Within r²SCAN, tetragonal FeHf₈Sb₅Ti₂ in I422 is found to have a Ti magnetic moment of -0.04 Bohr magnetons and a Fe magnetic moment of 2.51 Bohr magnetons.
monoclinic AgCl₈Mn₂Sn in P2/m was studied in r2SCAN+U, where its Mn magnetic moment equals 4.44 Bohr magnetons and its Sn magnetic moment equals -0.21 Bohr magnetons.
Within r²SCAN, triclinic CuF₆Pb in P1̄ is found to have a Cu magnetic moment of 0.80 Bohr magnetons.
Ba2Pt3SbO12 in R-3m was studied in r²SCAN, where its Pt magnetic moment equals 0.30 Bohr magnetons.